Simulation summary

| crystal | space group | system | theory | result |
|---|---|---|---|---|
| Cl | Cmce | at 8 GPa | HSE06+D3 | maximum distance from Cl to its first-shell neighbors 1.966 Å; volume change -36.14 % |
| Rb₂HfCl₂I₄ | C2/m, #12 | +1% uniaxial deformation along [100] | DFT-HSE06 | maximum distance from Cl to its first-shell neighbors 2.428 Å |
| Tl₂ZrCl₄IBr | Cm, #8 | (001)-plane biaxial strain: +1.5% | DFT-r2SCAN | maximum distance from Cl to its first-shell neighbors 2.467 Å; lattice strain perpendicular to the (001) planes -1.469 % |